| Crystal | Symmetry | Functional | Result |
|---|---|---|---|
| LaNdRb2S4 | P2/m, No. 10 | r²SCAN+rVV10 shifted to the HSE06 gap | long-wavelength refractive index 2.14; optical dielectric constant 4.59; refractive index n (λ = 589 nm) 2.25; optical anisotropy Δn in the long-wavelength limit 0.105; birefringence at 589 nm 0.132; Abbe coefficient 14 |
| Co7Cu2Zr3 | R-3m, No. 166 | r2SCAN | bare plasma frequency ω_pl 2.91 eV; √⟨v_F²⟩ 2.76 ×10⁵ m/s; product of resistivity and mean free path 17.1 ×10⁻¹⁶ Ω m²; plasma frequency along the direction where it is lowest 2.40 eV; maximum plasma energy ħω_p 3.13 eV; resistivity scaling figure of merit ρλ for the best axis 15.1 ×10⁻¹⁶ Ω m² |